r2SCAN meta-GGA run on Rh2Cm2O7 in Fd-3m, No. 227 finished: atomic volume = 12.4 Å3/atom